Computed values

CaMgSi (F-43m) was studied in PBEsol (remark: doubtful: it includes the strain energy of another functional's geometry), where its alloy formation enthalpy from the Fm-3m parent compounds Mg<sub>2</sub>Si and Ca<sub>2</sub>Si equals -58.57 meV atom⁻¹.